{"formula": "trigonal silver fulminate (AgCNO)", "sg": "R-3", "xc": "r2SCAN meta-GGA", "ΔH_f [eV/atom]": 0.4}
{"formula": "Zn4Au2Y3", "sg": "C2/m", "xc": "r2SCAN meta-GGA", "single-crystal elastic constant C46 [GPa]": -5.5}
{"formula": "Ru2BaXe5F22", "sg": "Fmmm", "xc": "HSE06 hybrid DFT", "calculated band gap [eV]": 3.4}
{"formula": "InCuMg6", "sg": "I4/mmm", "xc": "r2SCAN meta-GGA", "spectral extent of optical hyperbolicity [eV]": 0.00, "mean imaginary dielectric constant ε₂ due to interband transitions at wavelengths of 800 to 2500 nm": 56}